Simulation summary

1. Si(OSiH3)3-H + HF2⁻ (Si-H cleavage in water, Si native oxide cluster model), 3 additional explicit H₂O, etchant at 1 mol L⁻¹, associative reaction path: ωB97M-V/SMD//B3LYP-D4 (remark: this method missed its lab check; the change with temperature is unreliable) Gibbs free energy barrier at 80 °C (largest rise from the reactants or any preceding minimum) 89.2 kJ/mol, log10 of the pseudo-first-order Eyring rate constant per bond in s⁻¹ at 80 °C and 1 mol/L etchant -0.3
2. polar orthorhombic (Pca21) Hf0.5Zr0.5O2 with Ge on 6.25% of the cation sites, (111) film at +1% biaxial strain, one quasi-random Hf15Zr15Ge2O64 cell, uniform polarization reversal with the polar and spacer layers swapping roles: r2SCAN meta-GGA (remark: not checked against measurements; another path to the same state is lower) ferroelectric switching barrier 24.0 meV per formula unit
3. amorphous ternary oxide containing indium and gallium in a mole ratio of 1 to 5, O atom (bonded to 2 In and 2 Ga; 3.18 Å from the defect) at an O vacancy (charge +2; the missing O was bonded to 3 Ga; nearest metals Ga at 1.7 Å, Ga at 2.1 Å, Ga at 2.2 Å, Ga at 2.4 Å and Ga at 3.2 Å): r2SCAN meta-GGA (remark: such values missed their lab check; a learned potential made the glass) NQCC C_Q for ¹⁷O 1.96 MHz, EFG tensor asymmetry 0.68
4. perovskite-type SrSnO3, (001) epilayer with -2% biaxial strain, sp. gr. P21/m, pseudocubic a ≤ b: r2SCAN+rVV10 (remark: not checked against measurements) lattice parameter a 3.957 Å, lattice constant b 3.957 Å, c 4.114 Å, Vf.u. 64.41 Å^3, mean interoctahedral B–X–B bond angle 158.1 degrees, max. cell-angle deviation from 90° 0.2 degrees